Simulation summary

The (100) surface plane of tantalum tungsten nitride TaWN2 [Imm2] (7.3 Å film) was studied in PBE, where its work function equals 4.56 eV.
Within PBE+D3(BJ), a nanosheet of platinum telluride PtTe [R-3m] (2 layers) is found to have a work function of 4.56 eV.
Within PBEsol, ordered Zr0.5Ti0.5N (010) [C2/m] (14.0 Å film) is found to have a work function of 2.83 eV.
Within PBEsol, the (001) surface plane of titanium platinum silicide TiPtSi [Pnma] (7.3 Å film) is found to have a work function of 4.32 eV.
The (010) surface of VWGe2Si2 [Cmmm] (12.0 Å film) was studied in WC, where its work function equals 4.41 eV.
Within PBE, the (11-20) surface of TiCu [P-6m2] (4.1 Å film) is found to have a work function of 3.61 eV.
Experiment gives CaB6 (Pm-3m) a work function of 2.86 eV (thermionic emitter). Within r²SCAN, the (110) surface plane of calcium boride CaB6 [Pm-3m] (8.8 Å film) is found to have a work function of 5.16 eV.
The (001) surface plane of Ti-Ga-Al compound Ti6GaAl5 [C2/m] (5.9 Å film) was studied in r²SCAN+SOC, where its work function equals 4.17 eV.
Within revPBE, γ''-FeN (110) (9.0 Å film) (remark: doubtful) is found to have a work function of 4.71 eV.
Within PBE, L12 ZrIr3 (111) (9.2 Å film) is found to have a work function of 4.74 eV.
Within PBE+D3, Se at the I position (Se_I) (2-fold site) in a sheet of TeI (1 in 16) is found to have a work function of 5.31 eV.
Within HSE06, the (0001) surface of MoSn2 [P6222] (12.3 Å film) is found to have a work function of 3.97 eV.
The (100) surface plane of strontium palladium germanide SrPd2Ge2 [I4/mmm] (8.7 Å film) was studied in optB88-vdW, where its work function equals 3.96 eV.
Within r²SCAN, the (001) surface plane of nickel cobalt boride NiCoB2 [P21/m] (5.3 Å film) is found to have a work function of 4.61 eV.
Within PBE, a (111) thin film of Au-Bi compound AuBi2 (about 8 Å thick, with Ag for the outermost Bi) is found to have a work function of 4.54 eV.
A (110) film of NiW (about 9 Å thick, with Pt for the outermost W) was studied in PBE, where its work function equals 4.98 eV.